DFT results

We ran PBE+D3(BJ) on LiCaHSnO$_4$ in P2$_1$ and found that its electron effective mass is 0.46 electron masses. When Sc$_3$InN$_4$ in C2/m (-1% biaxial strain in the (001) plane) is calculated with DFT-LDA, the electron effective mass is 0.45 electron masses. We ran r²SCAN on YSc$_3$InN$_5$ in Cm (+3.6% uniaxial strain along [010]) and found that its electron effective mass is 0.42 electron masses. In the lab, unstrained PbS (halite, Fm-3m) shows an electron mass of 0.16 m_e. We ran GGA-PBE on galena (PbS) in Fm$\bar{3}$m (+2.4% uniaxial strain along [001], other dimensions held) and found that its electron effective mass is 0.14 electron masses. We ran GGA-PBE on ScCu$_2$GaO$_4$ in P$\bar{3}$m1 (+3% biaxial strain in the (0001) plane) and found that its electron effective mass is 0.45 electron masses. When TaNbV$_2$O$_{10}$ in Pm is calculated with revPBE, the electron effective mass is 2.15 electron masses. We ran GGA-PBE on Al$_4$SbAs$_2$P in P$\bar{4}$2m (on the lattice of Ga4SbAs2P) and found that its electron effective mass is 0.16 electron masses. We ran GGA-PBEsol on In$_2$Ga$_5$AlN$_8$ in Cm (+1.5% biaxial strain in the (100) plane) and found that its electron effective mass is 0.13 electron masses. When NaNbSe2 in P63/mmc (-2.4% biaxial strain in the (0001) plane) is calculated with DFT-LDA, the electron effective mass is 0.43 electron masses. When YScB$_2$O$_6$ in R$\bar{3}$ (+1% biaxial strain in the (0001) plane) is calculated with GGA-PBE, the electron effective mass is 1.76 electron masses. When ZrSnPtSe$_6$ in R3 is calculated with rev-vdW-DF2, the electron effective mass is 1.22 electron masses. When ZrSi7C8 in P3m1 is calculated with GGA-PBEsol, the electron effective mass is 0.97 electron masses.